r2SCAN+rVV10 gives the point defect Bi_As in ordered AlSb0.5As0.5 (space group P-4m2) (atomically ordered alloy) a Bader charge of the Bi atom in charge state 0 of -1.71 e.

HISS gives an As vacancy near the pseudomorphic Al0.25Ga0.75As/GaAs(001) interface (3.5 Å into the GaAs from interface 1, at a site bonded to 4 Ga, Fermi level at the VBM of GaAs, against grey As) (remark: one site in one model; not checked against measurements) a formation energy for a defect charge of +3 of 3.00 eV, a formation energy for a defect charge of +2 of 3.27 eV, a formation energy for a defect charge of +1 of 3.34 eV, a formation energy for a defect charge of 0 of 4.34 eV and a formation energy for a defect charge of -1 of 5.26 eV.